amorphous In-Ga-Zn-O (In:Ga:Zn = 2:1:2), Zn atom (bonded to 4 O at 1.91 to 2.02 Å) (the 2nd highest in coupling of 3 such), quenched structure 6, no defects by r2SCAN meta-GGA (remark: such values missed their lab check; a learned potential made the glass) -> ⁶⁷Zn NQCC (C_Q) 15.6 MHz, η_Q 0.26
amorphous In-Ga-Zn-O (In:Ga:Zn = 4:1:1), O atom (neighbours Zn at 1.89 Å (which has 4 O), Zn at 1.96 Å (5 O), In at 1.98 Å (5 O); 2.5 Å from the defect) at an O vacancy with one H 3.7 Å away (charge -1; as H on metal; the missing O was bonded to 4 In; the metals nearest to the vacant site are Ga at 1.7 Å, In at 1.7 Å, In at 1.8 Å, In at 3.2 Å and Zn at 3.6 Å) by LAK on r²SCAN geometries (remark: such values missed their lab check; a learned potential made the glass; it may ionize in a larger cell; metals trap two of the electrons, and in HSE06 such forms are almost never as stable as charge +1) -> electric quadrupole coupling constant C_Q of the O-17 nucleus -4.37 MHz, η_Q 0.80